Computed values

We ran r2SCAN meta-GGA on a S-for-N substitution (site 1 of 5) in Ta3Nb4C2N5 (P3m1) (S doping level: 20%) and found that its electronic DOS in a window of about ±0.4 eV centered on the Fermi energy is 0.342 states/eV per atom. When a Nb-for-Ti substitution in TiMnGa4 (P4/mmm) (1 in every 4 substituted) is calculated with HSE06 hybrid DFT, the substitution energy E_sub is 0.58 eV. When a Zn-for-Mg substitution (next to 7 Ag, 4 Mg and 3 Pd) in Mg4Pd2Ag3 (P-3m1) (1 in every 16 substituted) is calculated with r2SCAN meta-GGA, the substitution energy E_sub is 0.27 eV. When MgHfSb(0 0 1) surface (P4/nmm) (7.3 Å thick film) is calculated with HSE06 hybrid DFT (remark: doubtful), the electronic DOS in a window of about ±0.2 eV centered on the Fermi energy is 0.249 states/eV per atom. We ran HSE06 hybrid DFT on Hf4ZrC5(1 1 0) surface (I4/mmm) (6.9 Å thick film) (remark: doubtful: it includes the strain energy of another functional's geometry) and found that its surface energy σ is 1.85 J m-2. We ran r2SCAN meta-GGA on a Co-for-Rh substitution in Ir3Rh2 (I4/mmm) (1 in every 10 substituted) and found that its substitution energy E_sub is 0.18 eV. We ran r2SCAN meta-GGA on gamma-tellurium(IV) oxide(1 0 0) surface (8.6 Å thick film) and found that its electron affinity is 3.89 eV. We ran mBEEF on a freestanding sheet of PtPd3Se8 (C2/m) (thickness 1 layer) and found that its electron affinity is 4.96 eV.